DFT results

| crystal | symmetry | method | result |
|---|---|---|---|
| Li8As2Te | Immm | r²SCAN | me* 0.38 m_0 |
| NbS2F2 | P-1 | r2SCAN+rVV10 | theoretical direct band gap 1.84 eV |
| ZrTi2S6 | P-31m | r²SCAN | theoretical E_gap 0.63 eV |
| ordered K2.5Li2.5Sb | P3m1 | r²SCAN | net spin moment 0.00 μ_B/atom |
| germanium disulfide | Pmc21 | HSE | theoretical direct band gap 2.48 eV |
| RbFeS2 | C2/c | r2SCAN+rVV10 | hole effective mass in the heaviest direction 5.46 m_0; separation ΔE between the top valence band and the next lower band at the hole band edge 0.31 eV; smallest vertical gap to the next band up among states near the conduction band edge 0.05 eV; smallest energy separation to the next band among states near the valence band maximum 0.20 eV |
| BaGe2B2O8 | P-3c1 | GGA-PBEsol | theoretical E_gap 4.45 eV |
| Ag3In | P63/mmc | r²SCAN | electrical resistivity of a square nanowire 8 nm wide at room temperature (r2SCAN) 15.7 μΩ-cm |